Simulation summary

- triclinic O12Ru3Tl2U (P1): HSE06 calculated VBM–CBM gap 0.0 eV
- rhombohedral F7HfTl3 (R3m): HSE06 calculated VBM–CBM gap 4.3 eV